Relaxed structures from a DFT study of interstitial O near the interface of Al2SiO5 on GaN(0001)

They can include metastable forms and reference structures, such as a clean host or a free molecule. Learned potentials proposed many of the starting structures, and made any amorphous part.

A periodic cell (Al30Ga75H4N75O77Si15, charge +2), relaxed in HSE06:
276
Lattice="11.4785 0 0 -0.4415 11.47 0 0.5053 -0.5656 23.5528" pbc="T T T"
N 3.594 0.91 0.038
N 4.982 6.267 -0.001
N 0.997 10.118 0.042
N 0.484 1.638 0.061
N 2.714 3.943 0.099
N 8.088 5.53 0.085
N 10.293 7.823 0.079
N 7.234 8.589 0.103
N 9.386 10.85 0.097
Ga 8.46 0.695 0.516
Ga 5.386 1.483 0.506
Ga 7.587 3.711 0.55
Ga 3.648 7.527 0.541
Ga 4.524 4.496 0.581
Ga 1.435 5.276 0.637
Ga 9.886 5.985 0.618
Ga 6.708 6.801 0.646
Ga 5.846 9.829 0.583
Ga 2.817 10.543 0.59
Ga 2.251 2.174 0.694
Ga 10.7 2.972 0.653
Ga 0.593 8.318 0.658
Ga 8.951 9.062 0.737
Ga -0.326 11.36 0.719
N 8.474 0.672 2.496
N 5.401 1.436 2.487
N 7.606 3.726 2.521
N 3.624 7.551 2.537
N 5.849 9.873 2.546
N 2.299 2.178 2.619
N 10.698 2.961 2.599
N 4.519 4.485 2.555
N 1.438 5.281 2.588
N 9.834 6.024 2.577
N 6.731 6.794 2.599
N 0.571 8.32 2.592
N 2.762 10.606 2.557
N -0.338 11.365 2.639
N 8.957 9.086 2.652
Ga 6.719 0.177 3.18
Ga 3.651 0.911 3.2
Ga 8.918 2.452 3.176
Ga 5.843 3.215 3.166
Ga 2.761 3.98 3.195
Ga 11.152 4.748 3.212
Ga 8.056 5.507 3.186
Ga 4.953 6.272 3.174
Ga 1.894 7.047 3.232
Ga 10.284 7.8 3.233
Ga 7.163 8.582 3.205
Ga 4.085 9.33 3.181
Ga 1.011 10.103 3.236
Ga 9.359 10.886 3.229
Ga 0.538 1.685 3.254
N 6.721 0.181 5.138
N 8.926 2.459 5.131
N 5.836 3.226 5.125
N 8.051 5.518 5.142
N 4.947 6.284 5.132
N 4.074 9.347 5.144
N 3.635 0.927 5.158
N 0.543 1.691 5.197
N 2.748 3.982 5.152
N 11.147 4.752 5.157
N 1.873 7.057 5.175
N 10.274 7.825 5.177
N 7.158 8.592 5.156
N 0.993 10.118 5.183
N 9.368 10.892 5.172
Ga 11.575 -0.091 5.831
Ga 8.482 0.69 5.798
Ga 5.392 1.453 5.786
Ga 2.312 2.207 5.817
Ga 10.687 2.973 5.788
Ga 7.598 3.733 5.768
Ga 4.509 4.506 5.776
Ga 1.434 5.267 5.79
Ga 9.82 6.035 5.772
Ga 6.708 6.8 5.762
Ga 3.643 7.567 5.798
Ga 0.56 8.342 5.824
Ga 8.925 9.102 5.787
Ga 5.829 9.867 5.79
Ga 2.756 10.619 5.822
N 8.492 0.692 7.742
N 5.382 1.462 7.73
N 10.694 2.975 7.732
N 7.598 3.731 7.715
N 4.5 4.51 7.725
N 1.438 5.274 7.729
N 9.832 6.041 7.709
N 6.703 6.801 7.706
N 3.643 7.563 7.74
N 8.929 9.105 7.732
N 5.826 9.872 7.74
N 11.569 -0.093 7.788
N 2.307 2.207 7.782
N 0.574 8.361 7.77
N 2.751 10.619 7.781
Ga 11.158 4.756 8.348
Ga 8.05 5.532 8.296
Ga 10.274 7.834 8.34
Ga 6.718 0.196 8.357
Ga 3.643 0.924 8.419
Ga 0.525 1.697 8.396
Ga 8.937 2.474 8.381
Ga 5.823 3.247 8.368
Ga 2.75 4.008 8.406
Ga 4.949 6.278 8.398
Ga 1.886 7.049 8.391
Ga 7.161 8.582 8.353
Ga 4.072 9.327 8.425
Ga 9.351 10.875 8.422
Ga 0.994 10.143 8.47
N 8.066 5.555 10.211
N 6.706 0.23 10.281
N 8.942 2.501 10.337
N 5.809 3.274 10.309
N 11.164 4.762 10.281
N 4.943 6.262 10.347
N 1.879 7.051 10.316
N 10.299 7.84 10.262
N 7.152 8.575 10.282
N 3.64 0.924 10.383
N 0.502 1.702 10.35
N 2.727 4.021 10.369
N 4.069 9.302 10.371
N 9.307 10.881 10.388
N 0.979 10.187 10.47
Ga 9.834 6.066 10.793
Ga 5.4 1.478 10.95
Ga 2.282 2.216 10.89
Ga 7.592 3.809 10.851
Ga 6.719 6.793 10.88
Ga 0.565 8.34 10.92
Ga 5.843 9.881 10.896
Ga 11.48 -0.049 11.047
Ga 8.435 0.727 10.975
Ga 10.699 3.023 10.973
Ga 4.488 4.518 11.048
Ga 1.401 5.307 11.004
Ga 8.909 9.045 10.994
Ga 3.625 7.525 11.087
Ga 2.81 10.599 11.114
H 9.08 8.767 12.489
O 9.806 5.784 12.613
O 6.088 10.237 12.613
O 2.236 2.102 12.744
O 7.565 3.866 12.699
O 6.882 6.462 12.667
O 0.916 8.228 12.714
O 8.332 1.086 12.849
O 5.467 1.838 12.805
O 11.115 3.181 12.848
O 3.56 7.048 12.845
O 11.074 0.392 12.896
O 4.162 4.169 12.915
O 1.111 5.463 12.9
O 3.32 10.441 12.873
Al 7.117 2.291 13.428
Al 8.246 5.466 13.444
Al 0.608 1.805 13.499
Al 11.004 4.841 13.54
Al 3.867 2.26 13.602
Al 2.182 6.613 13.769
Al 9.503 0.191 13.897
Si 6.48 10.063 14.125
O 8.174 10.078 14.103
Si 0.571 8.85 14.151
Al 6.393 7.043 14.29
Si 4.307 4.766 14.445
O 1.306 10.265 14.392
Si 2.862 10.817 14.357
O 3.465 0.909 14.627
O 9.226 4.418 14.565
O 8.166 6.983 14.639
O 10.533 8.798 14.556
O 6.012 8.641 14.708
O 5.602 5.59 14.818
Al 8.864 8.597 14.937
O 1.322 7.622 15.026
O 6.435 -0.245 15.105
O 7.146 2.554 15.094
O 4.106 3.266 15.138
O 2.998 5.532 15.107
O 0.767 1.741 15.176
O 11.301 5.362 15.368
O 9.711 0.757 15.478
O 3.523 10.292 15.823
Si 9.861 4.723 15.986
Al 0.371 6.814 16.331
Al 1.059 0.781 16.517
O 8.641 9.203 16.531
Al 5.538 -0.295 16.592
Si 6.657 2.512 16.58
O 5.299 1.575 16.817
Al 3.582 2.432 16.751
O 10.179 3.313 16.775
O 1.851 3.521 16.918
O 9.394 5.892 16.929
O 0.757 10.541 16.853
Al 9.508 1.484 16.982
Al 2.859 5.065 16.987
O 2.674 0.968 17.257
O 6.588 3.957 17.253
O 11.192 8.08 17.298
O 1.551 6.189 17.447
Al 2.62 10.623 17.384
O 7.775 1.697 17.505
Al 0.317 3.207 17.64
O 3.916 6.62 17.741
Si 8.053 9.993 17.727
O 6.456 10.328 17.665
O 4.019 3.883 17.795
O 6.697 6.805 17.807
O 11.379 1.387 17.854
Si 0.343 9.378 17.929
O 9.346 -0.116 18.169
Al 8.319 6.312 18.228
O 1.98 9.045 18.218
O 4.164 10.826 18.201
Al 2.44 7.339 18.509
Al 5.556 4.072 18.647
Si 5.314 6.911 18.588
O 8.947 7.9 18.892
O 8.008 8.887 19.011
O 11.34 4.045 19.087
O 11.108 10.15 19.119
Al 10.765 0.205 19.212
Al 5.411 10.111 19.202
O 8.759 5.034 19.35
O 4.958 8.338 19.296
Al 7.575 1.7 19.372
O 9.264 2.371 19.415
O 5.389 5.585 19.598
O 6.242 2.801 19.656
Si 9.83 3.92 19.655
O 7.125 0.045 19.96
O 2.066 6.932 20.096
O 10.723 0.837 20.92
O 5.339 10.043 21.086
O 1.745 -0.42 21.277
O 7.701 1.955 21.337
O 1.455 2.54 21.326
O 10.201 3.679 21.273
O 4.638 2.609 21.417
O 2.337 4.711 21.351
O 9.365 7.293 21.373
O 6.356 7.496 21.373
O 2.933 9.008 21.384
O 8.042 9.844 21.432
Si 6.271 2.919 21.51
O 6.706 4.465 21.53
Al 5.687 5.863 21.537
O 0.229 5.965 21.475
Si 2.457 6.336 21.526
O 4.075 6.671 21.529
Al 4.622 8.438 21.534
O 0.237 8.604 21.457
Si 6.752 10.79 21.492
Al 9.473 2.047 21.569
Al 0.488 4.196 21.618
Al 0.866 0.957 21.754
Al 3.077 3.186 21.802
Al 7.916 8.128 21.779
Si 1.519 9.555 21.816
Si 10.873 7.278 21.869
H 4.055 0.347 22.571
H 8.543 4.982 22.619
H 9.89 10.213 22.632
N 7.176 -0.353 23.272
N 6.334 2.669 23.423
N 2.323 6.504 23.384
N 9.478 1.895 23.458
N 11.705 4.143 23.544
N 4.637 8.73 23.507

A periodic cell (Al30Ga75H4N75O76Si15), relaxed in r2SCAN:
275
Lattice="11.4785 0 0 -0.4415 11.47 0 0.5053 -0.5656 23.5528" pbc="T T T"
N 3.591 0.926 0.032
N 0.473 1.659 0.042
N 1.025 10.123 0.015
N 2.707 3.959 0.062
N 8.076 5.557 0.065
N 10.293 7.85 0.055
N 9.384 10.873 0.057
Ga 8.46 0.728 0.49
Ga 5.384 1.509 0.498
Ga 7.573 3.738 0.544
Ga 5.862 9.829 0.548
Ga 10.695 3.004 0.632
Ga 4.515 4.518 0.562
Ga 1.415 5.282 0.608
Ga 9.886 5.996 0.589
Ga 6.702 6.842 0.593
Ga 3.625 7.516 0.559
Ga 2.819 10.572 0.621
Ga 2.241 2.196 0.678
Ga 0.595 8.323 0.654
Ga 8.921 9.078 0.682
Ga -0.323 11.374 0.694
N 8.47 0.69 2.472
N 5.396 1.452 2.478
N 7.597 3.745 2.511
N 4.512 4.503 2.538
N 3.616 7.562 2.54
N 5.848 9.882 2.514
N 2.294 2.196 2.605
N 10.694 2.981 2.582
N 1.429 5.295 2.567
N 9.83 6.039 2.552
N 6.723 6.818 2.558
N 0.566 8.336 2.585
N 8.943 9.101 2.608
N 2.759 10.623 2.566
N -0.341 11.376 2.615
Ga 6.715 0.19 3.162
Ga 3.645 0.935 3.199
Ga 0.529 1.702 3.239
Ga 8.913 2.472 3.163
Ga 5.833 3.235 3.159
Ga 2.752 4.002 3.186
Ga 11.145 4.768 3.205
Ga 8.047 5.533 3.166
Ga 4.952 6.29 3.166
Ga 1.882 7.059 3.232
Ga 10.271 7.819 3.212
Ga 7.158 8.597 3.193
Ga 4.085 9.342 3.178
Ga 1.002 10.117 3.237
Ga 9.351 10.897 3.206
N 6.718 0.187 5.126
N 8.924 2.469 5.123
N 5.831 3.236 5.12
N 2.743 3.996 5.149
N 8.046 5.533 5.128
N 4.947 6.297 5.127
N 7.155 8.601 5.145
N 4.074 9.357 5.141
N 3.631 0.939 5.157
N 0.539 1.701 5.187
N 11.145 4.766 5.153
N 1.868 7.068 5.178
N 10.266 7.836 5.163
N 0.989 10.128 5.182
N 9.365 10.898 5.155
Ga 11.572 -0.081 5.823
Ga 8.481 0.696 5.787
Ga 5.392 1.46 5.78
Ga 2.31 2.217 5.811
Ga 10.688 2.984 5.781
Ga 7.598 3.743 5.756
Ga 4.51 4.517 5.769
Ga 1.432 5.277 5.795
Ga 9.816 6.043 5.765
Ga 6.708 6.809 5.761
Ga 3.644 7.574 5.797
Ga 0.552 8.348 5.821
Ga 8.923 9.108 5.782
Ga 5.832 9.872 5.788
Ga 2.757 10.625 5.819
N 8.49 0.696 7.741
N 5.378 1.466 7.732
N 10.696 2.987 7.734
N 7.597 3.739 7.712
N 4.5 4.522 7.723
N 1.436 5.287 7.746
N 9.825 6.044 7.71
N 6.699 6.811 7.714
N 3.642 7.576 7.747
N 8.923 9.11 7.733
N 5.827 9.875 7.743
N 11.566 -0.082 7.787
N 2.303 2.216 7.783
N 0.559 8.37 7.776
N 2.748 10.622 7.785
Ga 8.042 5.541 8.296
Ga 10.257 7.836 8.346
Ga 6.712 0.198 8.354
Ga 3.632 0.929 8.416
Ga 0.52 1.708 8.399
Ga 8.935 2.483 8.369
Ga 5.817 3.256 8.357
Ga 2.753 4.016 8.398
Ga 11.151 4.77 8.356
Ga 4.942 6.291 8.402
Ga 1.882 7.076 8.391
Ga 7.157 8.59 8.368
Ga 4.075 9.341 8.435
Ga 9.35 10.88 8.419
Ga 0.987 10.152 8.468
N 8.052 5.551 10.222
N 6.7 0.224 10.286
N 8.948 2.499 10.334
N 5.806 3.272 10.305
N 11.169 4.773 10.313
N 1.88 7.09 10.332
N 10.269 7.825 10.275
N 7.153 8.578 10.311
N 3.622 0.922 10.392
N 0.5 1.709 10.364
N 2.743 4.022 10.373
N 4.931 6.273 10.366
N 4.082 9.32 10.393
N 9.315 10.879 10.393
N 0.976 10.191 10.479
Ga 7.592 3.796 10.84
Ga 9.808 6.052 10.824
Ga 5.389 1.476 10.925
Ga 2.279 2.222 10.907
Ga 6.713 6.791 10.896
Ga 0.534 8.351 10.922
Ga 5.855 9.886 10.938
Ga 8.439 0.718 10.953
Ga 10.699 3.02 10.986
Ga 1.439 5.329 10.956
Ga 8.913 9.045 11.023
Ga 11.486 -0.046 11.066
Ga 4.504 4.518 11.059
Ga 3.631 7.547 11.107
Ga 2.808 10.594 11.134
H 9.109 8.827 12.528
O 7.551 3.817 12.689
O 9.744 5.657 12.657
O 6.839 6.426 12.688
O 0.613 8.26 12.732
O 6.204 10.232 12.656
O 8.319 1.058 12.82
O 5.435 1.789 12.787
O 2.224 2.12 12.769
O 11.087 0.395 12.93
O 11.113 3.191 12.893
O 4.196 4.177 12.942
O 1.229 5.485 12.87
O 3.558 7.146 12.888
O 3.298 10.369 12.905
Al 7.089 2.243 13.393
Al 11.14 4.895 13.422
Al 8.164 5.402 13.496
Al 0.611 1.806 13.575
Al 3.858 2.2 13.624
Al 9.5 0.253 13.91
Al 2.296 6.539 13.869
Si 0.574 8.744 14.237
Si 6.55 10.051 14.187
O 8.27 10.087 14.23
Al 6.39 7.052 14.312
Si 2.837 10.757 14.396
Si 4.382 4.696 14.495
O 1.29 10.166 14.463
O 3.426 0.852 14.623
O 8.152 7.038 14.632
O 5.997 8.646 14.741
O 8.678 4.471 14.914
O 5.646 5.571 14.864
O 10.633 8.45 14.954
O 7.034 2.428 15.051
O 3.068 5.481 15.148
O 11.064 5.461 15.12
O 1.399 7.544 15.061
Al 8.885 8.575 15.082
O 6.513 -0.279 15.193
O 0.807 1.753 15.245
O 4.144 3.195 15.151
O 9.669 1.066 15.375
O 3.545 10.296 15.874
Si 9.718 4.949 15.97
Al 11.537 6.963 16.302
Si 6.73 2.445 16.577
Al 5.609 -0.354 16.663
Al 1.03 0.993 16.738
O 8.648 9.107 16.684
Al 3.622 2.516 16.834
O 5.363 1.552 16.904
Al 9.673 1.84 16.874
O 10.289 3.66 16.875
O 9.6 6.265 16.926
O 0.797 10.677 16.931
O 1.939 3.494 17.029
Al 2.824 5.187 17.019
O 6.715 3.91 17.22
O 1.099 5.793 17.234
O 2.713 1.079 17.369
Al 2.645 10.78 17.399
O 7.928 1.668 17.473
O 11.352 8.165 17.545
Al 0.462 4.163 17.642
O 6.634 6.811 17.624
O 4.125 4.027 17.729
O 3.742 6.693 17.727
O 6.457 10.045 17.825
O 11.103 1.274 17.856
Si 0.454 9.521 18.055
Si 8.066 9.625 18.061
Al 8.356 6.717 18.224
O 4.198 10.895 18.233
Si 5.272 6.875 18.438
O 2.102 9.284 18.351
Al 5.668 4.104 18.586
O 8.709 11.003 18.649
Al 2.952 7.891 18.961
O 8.23 8.31 19.051
Al 10.642 0.163 19.242
O 8.802 5.288 19.233
O 4.748 8.301 19.192
Al 7.606 1.694 19.339
O 11.362 4.195 19.305
Al 5.387 10.174 19.262
O 11.241 10.269 19.263
O 9.196 2.568 19.441
O 5.409 5.626 19.51
O 6.268 2.815 19.615
Si 9.759 4.099 19.682
O 6.925 0.13 19.999
O 2.049 6.909 19.99
O 10.677 0.913 20.93
O 5.341 9.969 21.093
O 2.93 9.013 21.239
O 1.807 -0.363 21.311
O 7.695 1.959 21.334
O 1.433 2.549 21.284
O 10.087 3.84 21.318
O 2.344 4.701 21.27
O 9.419 7.278 21.294
O 6.314 7.512 21.305
O 8.016 9.897 21.33
O 4.628 2.595 21.374
O 0.255 8.652 21.436
Si 6.261 2.92 21.473
Al 0.466 4.212 21.477
O 6.674 4.481 21.469
Al 5.647 5.879 21.501
O 0.364 6.045 21.498
Si 2.361 6.325 21.476
O 4.019 6.682 21.478
Al 7.936 8.151 21.546
Si 6.722 10.822 21.487
Al 9.453 2.144 21.556
Al 4.61 8.421 21.638
Al 0.834 0.979 21.728
Al 3.064 3.182 21.766
Si 1.542 9.594 21.797
Si 10.9 7.321 21.856
H 4.04 0.358 22.564
H 8.553 4.998 22.598
H 9.885 10.247 22.59
N 7.161 -0.338 23.257
N 9.466 1.936 23.446
N 6.323 2.695 23.398
N 2.321 6.511 23.369
N 11.698 4.161 23.474
N 5.472 5.726 23.512
N 7.738 8.045 23.518
N 4.612 8.735 23.525
